{"formula": "a-InGaZnO4 (cooling rate 3 K/ps)", "case": "O atom (bonded to 2 In and 1 Ga; to 2 In, 1 Ga and 1 Zn without the defect; 2.75 Å from the defect) at interstitial H (charge -1; as H on metal; nearest metals Zn at 1.6 Å, Zn at 1.8 Å, Ga at 2.8 Å, Ga at 3.0 Å and In at 3.1 Å)", "xc": "r2SCAN meta-GGA", "remark": "such values missed their lab check; a learned potential made the glass; usually not the lowest form at this charge", "¹⁷O quadrupole coupling C_Q (eQV_zz/h) [MHz]": 4.48, "EFG asymmetry parameter η": 0.65}